Calculated properties

La4Y2SnSiC2 (space group I4/mmm, no. 139); HSE06; mean atomic volume 26.1 Å³/atom